DFT results

rhombohedral Li8ZrO6 in No. 148 by r²SCAN => shortest Li–O bond length 1.88 Å, shortest Zr–O bond length 2.12 Å
Zr2AlC MAX phase in P63/mmc by r²SCAN => intraband plasma frequency 3.89 eV, r.m.s. Fermi speed 5.88 ×10⁵ m/s, ρ_0λ product 19.5 ×10⁻¹⁶ Ω m², minimum unscreened plasma frequency 1.91 eV, largest principal plasma frequency 4.57 eV, ρλ product along the best axis 14.5 ×10⁻¹⁶ Ω m²
tetragonal SrMgRhSn2 in No. 129 by r²SCAN => imaginary part of the interband dielectric function at 0.5 eV 35, imaginary part of the interband dielectric function at 0.75 eV 29, imaginary part of the interband dielectric function at 1 eV 23, imaginary part of the interband dielectric function at 1.25 eV 19, imaginary part of the interband dielectric function at 1.5 eV 16, imaginary part of the interband dielectric function at 2 eV 13
Y2Ga3 in Fdd2 by r²SCAN => shortest Ga–Ga bond length 2.66 Å, shortest Y–Ga bond length 3.00 Å
tetragonal BaAl3Ge in No. 107 by r²SCAN => imaginary part of the interband dielectric function at 3 eV 18, imaginary part of the interband dielectric function at 5 eV 4.9
rhombohedral Co2Sn3S3 in No. 148, Sn-119 Mossbauer data by r²SCAN => average Mössbauer isomer shift (IS) referenced to CaSnO3 or SnO2 2.31 mm/s
Gd3Fe4AmO12 in Pm by HSE06 => maximum absolute local magnetic moment on Gd (atomic-sphere integration) 6.87 μB, maximum absolute local magnetic moment on Am (atomic-sphere integration) 5.38 μB, maximum absolute local magnetic moment on Fe (atomic-sphere integration) 3.98 μB
monoclinic BaGaF5 in No. 15 by r²SCAN => conduction-band effective mass at 6° from the c axis 0.54 m_e, electron effective mass at 6° from the normal to the bc plane 0.60 m_e, b-axis electron effective mass 0.63 m_e
monoclinic Fe2PdPt8 in No. 12 by r²SCAN => net magnetic moment μ 0.87 μ_B/atom
monoclinic Sc3Cr2Mn7 in No. 5 by r²SCAN => zz component of the Cr electric-field-gradient tensor in its principal axis system -2.42 ×10²¹ V/m², (V_xx − V_yy)/V_zz at the Cr site 0.95, Cr quadrupolar coupling constant C_Q (absolute value) 8.79 MHz, highest-frequency Cr NQR line 5.02 MHz
Y2RhAs in Amm2 by r²SCAN => imaginary part of the interband dielectric function at 0.5 eV 31, imaginary part of the interband dielectric function at 0.75 eV 37, imaginary part of the interband dielectric function at 1 eV 30, imaginary part of the interband dielectric function at 1.25 eV 26, imaginary part of the interband dielectric function at 1.5 eV 17, imaginary part of the interband dielectric function at 2 eV 16
Ti12MoSn3 in Pmmm by r²SCAN => cell volume per atom 17.7 Å³/atom
monoclinic Pd8Ga2P in No. 12 by r²SCAN => imaginary part of the interband dielectric function at 3 eV 12, imaginary part of the interband dielectric function at 5 eV 6.3
orthorhombic VNi3Pd2 in No. 65 by r²SCAN => C_abs/V of a small sphere in water (400–700 nm) 9.1 μm²/μm³, C_abs/V of a small sphere in water (700–1350 nm) 2.3 μm²/μm³
orthorhombic Na3TlAs2 in No. 72 by r2SCAN+rVV10 => ΔH_f -0.38 eV/atom
tetragonal Y5Sc4Ga4 in No. 87 by r²SCAN => mean Y Bader volume 20.6 Å^3, mean Sc Bader volume 15.9 Å^3, mean Ga Bader volume 37.6 Å^3
trigonal W(PO4)2 in No. 164 by r2SCAN+rVV10 => cohesive energy with SOC 5.69 eV/atom
tetragonal Pt5Ag4 in No. 139 by r²SCAN => maximum ρλ over the transport axes 13.8 ×10⁻¹⁶ Ω m²
rhombohedral Fe6NiPt12 in No. 148 by r²SCAN => net magnetization 1.08 T, DOS spin polarization at E_F -54 %
cubic TaFeOsAl in No. 216 by r²SCAN => shortest Fe–Al bond length 2.62 Å, shortest Ta–Fe bond length 2.62 Å, shortest Ta–Os bond length 2.62 Å
tetragonal Na4Ag in No. 88 by r²SCAN => C_abs/V of a small sphere in water (400–700 nm) 97 μm²/μm³, C_abs/V of a small sphere in water (700–1350 nm) 3.1 μm²/μm³
tetragonal Nb2Ga5 in No. 127 by r²SCAN => maximum ρλ over the transport axes 23.0 ×10⁻¹⁶ Ω m²
C16H15N2O3P in P-1 by r2SCAN+rVV10 => zz component of the P electric-field-gradient tensor in its principal axis system 3.71 ×10²¹ V/m², (V_xx − V_yy)/V_zz at the P site 0.32
tetragonal TiFe2Ir in No. 123 by r²SCAN => bandgap calculated with spin–orbit coupling (SOC) 0.00 eV